{"formula": "reaction CH2C(O)CHC(O)O* + O* → CHC(O)CHC(O)O* + OH* on the Rh(100) surface", "xc": "harmonic transition-state theory on rev-vdW-DF2", "remark": "this method missed its lab check on barriers", "log10 of the forward rate constant in site⁻¹ s⁻¹ at 200 °C and unit coverages": -0.3, "log10 of the forward rate constant in site⁻¹ s⁻¹ at 300 °C and unit coverages": 2.0, "log10 of the forward rate constant in site⁻¹ s⁻¹ at 400 °C and unit coverages": 3.6, "log10 of the reverse rate constant in s⁻¹ at 300 °C, per site at unit coverages": 4.0}
{"formula": "adsorbate-free AlN(10-10)", "case": "reaction NH2N(CH3)2(g) → NH2* + N(CH3)2* (dissociative adsorption; NH2 goes to the N atom and N(CH3)2 to the Al atom) at two top atoms that face each other across a trough (bare Al and bare N), 1.23 nm² cell", "xc": "r2SCAN+rVV10", "ZPE correction to the activation energy relative to the adsorbed state [eV]": -0.17, "zero-point energy correction to the transition-state energy relative to the separated reactants [eV]": -0.07, "vibrational zero-point contribution to the adsorption energy ΔE_ads in the pre-reaction complex [eV]": 0.10, "ZPE(product) − ZPE(separated reactants) [eV]": -0.05}
{"formula": "OH-terminated α-cristobalite SiO2(101) bearing 4.9 single Si–OH groups per square nanometer", "case": "O atom (in C10H28GeO2SbSi2; bonded to C and Ge; accepting an H bond from O; one of 2 alike) of the adsorbed product of the step O-Ge(OEt)3* + Sb(SiMe3)3 → O-Ge(OEt)2(Sb(SiMe3)2)* + SiMe3(OEt) (earlier: Ge(OEt)4 binds at O-H and loses OEt as EtOH), coverage 0.61 per nm²", "xc": "r2SCAN ΔSCF on r2SCAN+rVV10 geometries", "remark": "its lab check passed, but had no case like this; the product may have lower forms; less sure, as electrons probably drifted into a level that the hole pulls down", "O 1s binding energy (referenced to the vacuum level of the adsorbate-free surface, calibrated to one measured line) [eV]": 537.47, "EB(O 1s) − EB(substrate O 1s) [eV]": -0.50, "final-state contribution to the O 1s core-level shift relative to the substrate peak [eV]": -0.76}
{"formula": "4H-SiC", "case": "C-Cl pair (C(i)–Cl(C)), on the hexagonal site of C, net spin 0 μB at charge +1 and 1 μB at charge 0, in a metastable form at charge +1", "xc": "HISS", "remark": "it has rearranged away from the named sites; such barriers missed their lab check, and real ones can be far lower", "Marcus barrier height for electron trapping at the defect with charge +1 [eV]": 0.07, "Marcus barrier for hole capture in charge state 0 [eV]": 2.05}
{"formula": "pristine RuO2(110)", "case": "ordered monolayer of the amine C6H7N (R-NH2 → RNH2*, R = phenyl), 2.55 molecules per nm², 1 per cell", "xc": "rev-vdW-DF2", "remark": "not checked against measurements; r2SCAN+rVV10's magnetism here may be an artefact; without spin, though the layer may be magnetic", "average reaction energy per adsorbate (uncoated surface and gas as reference, negative = favourable) [eV]": -2.30, "reaction energy per unit area relative to the uncoated surface and gas-phase molecules (negative = favorable) [eV/nm²]": -5.9}
{"formula": "bare Al(111)", "case": "ordered monolayer of the sulfonic acid C10H5F17O3S (R-SO3H → RSO3* + ½ H2, R = 1H,1H,2H,2H-perfluorodecyl), 2.9 molecules per nm², 1 per cell", "xc": "optB88-vdW on rev-vdW-DF2 geometries", "remark": "not checked against measurements; a thicker slab binds a little more weakly", "average reaction energy per adsorbate (uncoated surface and gas as reference, negative = favourable) [eV]": -3.32}
{"formula": "Sb_5/β-Si3N4(0001) (bare surface)", "case": "lowest heaped or upright form", "xc": "r2SCAN+rVV10", "remark": "the surface is metastable, as it has a lower form", "shortest Sb-Sb bond length in the cluster [Å]": 2.80, "nearest-neighbor distance to a surface N atom [Å]": 2.08, "total Bader charge of the cluster [e]": 1.65, "net Hirshfeld spin moment of the cluster [μB]": 0.8, "adhesion energy relative to the free cluster frozen in its supported geometry (positive = bound) [eV]": 10.61}
{"formula": "Mo3Si", "sg": "Pm-3n, No. 223", "case": "Ar(i) migration", "xc": "RPBE + harmonic transition-state theory on rescaled r2SCAN geometries and vibrations", "remark": "not checked against measurements; the small cell strains the interstitial, raising its energy; most of the impurity would be trapped at vacancies, so a measured diffusivity would be lower", "log₁₀ D (D in m²/s) at 100 °C": -12.2, "log₁₀ D (D in m²/s) at 400 °C": -9.7, "log₁₀ D (D in m²/s) at 800 °C": -8.6, "apparent activation energy of the diffusion coefficient at 400 °C [eV]": 0.41, "log₁₀[D₀/(m² s⁻¹)] at 400 °C": -6.7}
{"formula": "the reaction MoH2Cp2* → MoH2(cyclo[CCHCHCHCH])(Cp)* + H* on Si-terminated tetragonal MoSi2(112) precovered with 3.0 (Cp) per nm²", "case": "1.65 nm² cell", "xc": "harmonic transition-state theory on optB88-vdW//rev-vdW-DF2", "remark": "the same calculation in rev-vdW-DF2 missed its lab check on clean surfaces' barriers; the search may have missed a lower arrangement of the layer; may be too fast, as any rise to the separated fragments isn't counted", "base-10 logarithm of the forward reaction rate constant in s⁻¹ at 200 °C": -1.8, "base-10 logarithm of the forward reaction rate constant in s⁻¹ at 300 °C": 0.7, "base-10 logarithm of the forward reaction rate constant in s⁻¹ at 400 °C": 2.4, "common logarithm of the reaction probability per surface collision from the gas phase at 300 °C, layer blocking not included": -7.7}
{"formula": "hydroxyl-covered monoclinic ZrO2(001) with 7.5 bridged OH groups per nm²", "case": "band of the bend of OH bonded to two Zr (the highest in wavenumber of 4 such; 4 modes per cell), 1.1 nm² cell", "xc": "r2SCAN+rVV10", "remark": "not checked against measurements", "IR band intensity per simulation cell (electric field along the surface normal) [km/mol]": 7.9}
{"formula": "Sn_4 on Si(100)-(2×1) fully terminated by H at one H per dimer atom", "case": "unreacted with the surface", "xc": "rev-vdW-DF2", "remark": "the same calculation in r2SCAN+rVV10 missed its lab check; rests on an intact structure that is metastable against reacting with the surface", "total energy difference, heaped or upright configuration minus flat-lying configuration [eV]": -0.03}
{"formula": "HfO2", "sg": "Pca21, No. 29", "case": "vacancy-Ti pair (V(O)–Ti(Hf)), charge -2, spin 1, on the O site with 4 Hf at a mean 2.18 Å, about C1 symmetry, nucleus: Hf with 6 O at 2.06 to 2.22 Å, 3.21 Å from the atom with the most spin", "xc": "HSE", "remark": "the electron may be partly the host's own", "site spin magnetisation (Voronoi-cell integration) [electrons]": 0.023, "p contribution to the site's PAW-sphere spin magnetisation [electrons]": 0.001, "atomic d spin population ρd (PAW sphere) [electrons]": 0.011}
{"formula": "BN", "sg": "F-43m", "case": "Ni on B's site, net spin 2 μB at charge -1 and 1 μB at charge -2", "xc": "r²SCAN", "remark": "such barriers missed their lab check, and real ones can be far lower", "electron capture barrier Eb (classical, CCD, initial charge state q = -1) [eV]": 0.01, "Marcus barrier height for electron trapping at the defect with charge -1 [eV]": 0.01}
{"formula": "8-formula-unit perovskite SrHfO3 cell containing 2 Bi in place of Sr and 1 vacant Sr site", "case": "lowest arrangement found, stress-free, space group Pm, pseudocubic axes a ≤ b ≤ c, single domain at 0 K and fixed strain", "xc": "GGA-PBEsol", "remark": "the same calculation in r2SCAN+rVV10 missed its lab check; the cell is polar, so this may be a frozen ferroelectric's response", "smallest principal static dielectric constant εs,min": 28.6, "middle principal value of the diagonalised static permittivity tensor": 38.7, "maximum principal static relative permittivity": 43.6}
{"formula": "amorphous Ga-Zn oxide (Ga:Zn = 5:1)", "case": "Ga atom (bonded to 5 O; 2.80 Å from the defect) at an O vacancy holding two H (charge +2; as one H on metal and a hydroxyl; the missing O was bonded to 2 Ga and 1 Zn; nearest metals Ga at 1.8 Å, Ga at 2.1 Å, Zn at 2.5 Å, Ga at 2.9 Å and Ga at 3.1 Å)", "xc": "HSE06 on r2SCAN geometries", "remark": "such values missed their lab check; a learned potential made the glass", "C_Q (e²qQ/h) of ⁷¹Ga [MHz]": 23.1}
{"formula": "antipolar orthorhombic (Pbca) Hf0.5Zr0.5O2 with Sr on 6.25% of the cation sites and compensating vacancies on 3.12% of the O sites", "case": "clamped to the polar phase's (111) plane at 0% biaxial strain, in its own lowest orientation, one quasi-random Hf15Zr15Sr2O62 cell", "xc": "HSE06 on r2SCAN+rVV10 geometries", "remark": "not checked against measurements", "calculated VBM–CBM gap (counting any defect levels) [eV]": 5.47}
{"formula": "non-crystalline In-Zn oxide of metal composition In:Zn = 1:5", "case": "O atom (bonded to 1 In and 3 Zn at 1.98 to 2.13 Å) (the higher in coupling of 2 such), defect-free, quenched sample 6", "xc": "r2SCAN with semicore states", "remark": "such values missed their lab check; a learned potential made the glass", "¹⁷O quadrupole coupling C_Q (eQV_zz/h) [MHz]": 3.21}
{"formula": "antipolar orthorhombic (Pbca) ZrO2 with Al on 12.5% of the cation sites and W on 6.25% of the cation sites", "case": "stress-free, one quasi-random Zr26Al4W2O64 cell", "xc": "r²SCAN", "remark": "not checked against measurements", "energy relative to the monoclinic phase [meV per formula unit]": 103.4}
{"formula": "near-interfacial V_Si center in a Si2N2O-on-Si(001) stack", "case": "5.2 Å into the Si from interface 1, at a site bonded to 4 Si", "xc": "HISS", "remark": "one site in one model; one charge is only metastable; a nearby site is lower; a lower state of another sort isn't counted; the same calculation in HSE06 missed its lab check", "(+2/+1) charge transition level above the Si VBM [eV]": -0.06, "(-1/-2) charge transition level above the Si VBM [eV]": 1.46}
{"formula": "wurtzite ZnO", "sg": "P63mc", "case": "Li on Zn's site next to Na on Zn's site, charge -1, spin 1/2, about C1 symmetry, nucleus: Li with 4 O at 1.92 to 2.04 Å, part of the defect, 2.04 Å from the atom with the most spin", "xc": "DD-PBE0 on HSE06 geometries", "contact hyperfine coupling to the lithium-7 nucleus [MHz]": -3.46, "⁷Li dipolar hyperfine coupling T (A∥ = a_iso + 2T) [MHz]": 2.67, "⁷Li quadrupolar coupling constant CQ [MHz]": -0.19, "site spin magnetisation (Voronoi-cell integration) [electrons]": -0.003}
{"formula": "non-crystalline MgSiO3", "case": "reaction Mg-O + H2 → Mg-H + H-O of one molecule with one Mg-O bond, at one 1.91 Å bond picked for a low transition state, with the attacked Mg bonded to 5 O, and the leaving O to 1 Si and 2 Mg at angles of 88° and 170° to the bond", "xc": "rev-vdW-DF2 on r2SCAN+rVV10 geometries", "remark": "barely checked against measurements; a learned potential made the glass; other bonds change too; probably about 0.2 eV too low, to judge by coupled cluster on molecules; the search is unsure in glasses with a metal; the attacked bond doesn't fully break", "energy of the transition state with respect to the separated reactants (free molecule and glass) [eV]": 1.19, "Ea (from the molecule's lowest state next to the bond) [eV]": 1.38}
{"formula": "one He atom on free-standing graphene with a four-atom hole (one C and its three neighbours)", "case": "at the transition state for passing through", "xc": "r2SCAN+rVV10", "highest harmonic normal-mode frequency of the guest with all host atoms fixed [cm-1]": 599, "wavenumber of the guest's 2nd highest vibration in the harmonic approximation (sheet immobilised) [cm-1]": 594, "imaginary vibrational frequency along the pathway with the membrane atoms frozen [cm-1]": 267}
{"formula": "pyridine⁺/Pt(CO)3⁻ ion-pair formation from gas-phase Pt(CO)3(py) by electron impact, e⁻ + Pt(CO)3(py) → Pt(CO)3⁻ + pyridine⁺ + e⁻", "case": "py: pyridine", "xc": "B2GP-PLYP-D3(BJ)//ωB97X-D3(BJ)", "remark": "not checked against measurements", "minimum energy thermochemically required for the reaction at 0 K [eV]": 8.26}
{"formula": "surface decomposition of CH3CH(CH3)NCHCH3* to CH3CH(CH3)NCCH3* + H* on the Al termination of Ni2Al3(10-11)", "xc": "r2SCAN+rVV10//rev-vdW-DF2", "remark": "the same calculation in rev-vdW-DF2 missed its lab check", "ETS − EIS, with the adsorbed reactant as initial state [eV]": 0.51, "transition-state energy referenced to the vapor-phase reactant [eV]": -1.85}